Computed values

We ran PBEsol on HSE06 geometries on the F_i–Zn_Si pair in c-silicon (charge 0, spin 1/2, about Cs symmetry, nucleus: Si with 4 Si at 2.35 to 2.36 Å, 5.77 Å from the atom with the most spin) (remark: the isotropic part lacks core polarization) and found that its isotropic ²⁹Si hyperfine coupling a is -9.06 MHz and its axial ²⁹Si hyperfine coupling b (A∥ = a + 2b) is -1.49 MHz.

We ran r²SCAN on HSE06 geometries on Cl on C's site next to a vacancy of C in 4H-SiC (P63mc) (4H polytype, charge +2, spin 1/2, on the quasi-cubic site of C and the quasi-cubic site of C, about C1 symmetry, nucleus: Si with 2 C at 2.01 to 2.04 Å and 3 Si at 2.30 to 2.65 Å, 2.65 Å from the atom with the most spin) (remark: the isotropic part lacks core polarization) and found that its isotropic ²⁹Si hyperfine coupling a is 74.1 MHz and its axial ²⁹Si hyperfine coupling b (A∥ = a + 2b) is -9.34 MHz.